Simulation summary

According to rev-vdW-DF2, the band of the symmetric Hf-O stretch of OH bonded to two Hf (mixed with the symmetric Hf-O stretch of O bonded to two Hf; 3 modes per cell) at the reacting site before the step (O)2HfCl2* + H2O → (O)2HfCl(OH)* + HCl (earlier: HfCl4 binds at O-H and loses Cl as HCl, then the grafted group loses Cl as HCl to another O-H) on hydroxylated m-HfO$_2$($\bar{1}$11) with 2.3 terminal and 2.3 bridging OH groups per nm² (simulation cell of 1.3 nm²) has a mean internuclear distance r of the bonds taking part in the stretch of 2.133 Å.
At the HSE06 on r²SCAN+rVV10 geometries level, GaN in the NaCl (B1) structure containing 16.7% beryllium and 16.7% titanium on the metal sites (fully relaxed, single Ga$_{32}$Be$_8$Ti$_8$N$_{48}$ SQS) (remark: not checked against measurements) shows a valence band edge relative to the wurtzite VBM, with levels aligned at the anions of -0.03 eV and a lowest unoccupied level relative to that of the wurtzite phase, aligned at the anions of -0.19 eV.
At the RPBE on r²SCAN geometries level, an Sb atom inserted into amorphous W$_{50}$Si$_{20}$N$_{30}$ (initial guess: largest voids, structure relaxed, mean across sites) (remark: not checked against measurements; a learned potential made the glass; an estimate, as the glass settled further at some sites) shows a solution energy relative to bulk Sb of 1.37 eV.
At the GGA-PBEsol level, a TiO$_2$/ZrO$_2$ superlattice (rutile phase, (101) stacking) (P21/c symmetry, alternating blocks of 2 and 2 cation planes, mechanically free) (remark: not checked against measurements) shows a minimum Γ-point optical phonon wavenumber (48-atom cell, without LO/TO splitting) of 81 cm^-1 and a highest Γ-point optical phonon frequency (48-atom cell, without LO-TO splitting) of 783 cm^-1.
According to r²SCAN-D4/SMD//B3LYP-D4, HF$_2$⁻ attack on an In(OH)F(H$_2$O)-NHIn(OH)$_2$(H$_2$O) cluster representing InN with In–N bond rupture in aqueous medium (1 M etchant, 3 more waters treated explicitly, bond from the metal to the incoming group forms first) (remark: this method missed its lab check; includes the metal's uptake of water; the metal may hold too few waters; forms with a further bridge, which can be much lower, were left out) has a G(product complex) − G(separated reactants) at 25 °C of -87.3 kJ mol⁻¹.
According to LAK on r²SCAN geometries, a Ga atom (neighbours O at 1.84, 1.86, 1.87 and 1.94 Å; nearest metal Ga at 2.97 Å; 2.35 Å from the defect) at interstitial H (charge +1; as a hydroxyl; nearest metals Ga at 2.3 Å, Ga at 2.8 Å, Ga at 2.9 Å, Zn at 2.9 Å and Ga at 3.1 Å) in a-GaZnO (Ga:Zn = 5:1) (remark: such values missed their lab check; a learned potential made the glass) has a ⁷¹Ga quadrupolar coupling constant C_Q of -14.1 MHz and a quadrupole asymmetry parameter η of 0.83.
At the binary-encounter-Bethe (BEB) theory on Hartree-Fock orbitals with an ωB97M-V threshold level, gaseous AgO (name: silver monoxide) (remark: not checked against measurements) shows a total electron-impact ionization cross section at 10 eV of 0.0921 Å² and a total electron-impact ionization cross section at 12 eV of 0.367 Å².
At the HSE06 on r²SCAN+rVV10 geometries level, polar orthorhombic (Pca21) ZrO2 with La on 6.25% of the cation sites and Nb on 6.25% of the cation sites ((001) film at +2% biaxial strain, one quasi-random Zr28La2Nb2O64 cell, uniform polarization reversal with oxygen crossing the cation planes, through Pbcm) shows a theoretical bandgap (at the transition state) of 4.41 eV.